Calculated properties

SiCl3CH2CHCH2 adsorbed on the Co/Si-terminated CoSi2(110) surface; rev-vdW-DF2; adsorption-induced change in zero-point energy 0.03 eV; total net Bader charge summed over the adsorbate atoms -1.21 e; work function shift on adsorption at 1 adsorbate per 1.21 nm² -0.33 eV; upper end of the adsorbate's harmonic vibrational spectrum 2953 1/cm
an O vacancy near the interface of HfO2/SiO2 on Si(110), 4.8 Å into the amorphous HfO2 from interface 2, the first interface of SiO2 with HfO2, at a site bonded to 3 Hf; TASK (remark: one site in one model; not converged with the cell's size; a lower structure may be missing; the same calculation in HSE06 missed its lab check); U_eff (q = +1) 0.10 eV
reaction Ni(iPr-amd)2(g) + Si2H6(g) → NiSi2(s) + 2 CH3CH(CH3)NCCH2(g) + 2 CH3CN(g) + C2H2(g) + 7 H2(g), iPr-amd: N,N'-diisopropylacetamidinate; RPBE//rev-vdW-DF2 (remark: this method missed its lab check, putting depositions too far uphill); electronic energy of reaction 5.46 eV; reaction free energy at 200 °C with each gas at 1 bar -2.79 eV; reaction free energy at 300 °C with each gas at 1 bar -4.21 eV; reaction free energy at 400 °C with each gas at 1 bar -5.65 eV
one Ta atom on free-standing monolayer 1H-MoS2 with two S vacancies, one in each face and as close as they can be, at the transition state for passing through; r²SCAN+rVV10; sheet distortion energy (E_dist) 4.94 eV
Cu at the Σ5 (210)[001] symmetric tilt grain boundary in fcc Rh, substituting for Rh, 3.1 solute atoms per nm²; r2SCAN; minimum Cu–Rh separation 2.35 Å; QTAIM (Bader) atomic charge of the Cu solute 0.20 e; Δδn (normal expansion, relative to clean GB) -0.09 Å
cubic iridium (Ir) (Fm-3m), freestanding 1.09 nm thick membrane with (110) surface orientation, made, 8 atomic layers thick, top surface covered by an ordered chlorine overlayer at 9.5 atoms nm⁻², T = 300 K, current ∥ [1-10]; PBEsol on rescaled r²SCAN geometries (remark: not checked against measurements; functionals differ widely on its moments; the adsorbed atoms are so close that they probably repel and overlap); width-normalized ballistic conductance at ΔEF = -0.2 eV 18.1 G₀/nm; width-normalized ballistic conductance at ΔEF = -0.1 eV 18.3 G₀/nm; width-normalized ballistic conductance at ΔEF = +0.1 eV 21.8 G₀/nm; width-normalized ballistic conductance at ΔEF = +0.2 eV 21.6 G₀/nm
cubic aluminium arsenide (AlAs) (F-43m), Cu interstitial at a (110) APB, after shear displacement parallel to the boundary plane, starting from the ideal structure, defect charge q = +1; HSE06 on r²SCAN geometries (remark: not checked against measurements); segregation energy for the most stable site in the planar fault, with negative values meaning binding -0.094 eV
zircon-type hafnium(IV) silicate, Al_Si, charge +1, spin 1, about C2 symmetry, nucleus: Hf with 8 O at 2.05 to 2.29 Å, 2.19 Å from the atom with the most spin, mean of 2 alike; DD-PBE0 on HSE06 geometries (remark: a lower, rearranged state exists; the isotropic part lacks core polarization); isotropic hyperfine coupling constant of ¹⁷⁷Hf -7.17 MHz; axial part (A∥ − A_iso)/2 of the ¹⁷⁷Hf hyperfine tensor -0.39 MHz